First-principles data

LDA run on TiTaNbN3 in Pmm2, #25, +2% uniaxial strain along [001] finished: calculated band gap Eg = 0.00 eV
WC run on karrooite (MgTi2O5) in Cmcm, at 5 GPa finished: calculated band gap Eg = 2.74 eV [experiment: MgTi2O5 (Cmcm) at ambient pressure: band gap 3.6 eV (298 K)]
PBEsol run on Sn3Ge4Si5 in P3m1, #156, -1% biaxial strain in the (0001) plane finished: atomic volume = 23.9 A^3/atom
LDA run on InAlP2 in P3m1, #156 finished: bulk elastic modulus = 77 GPa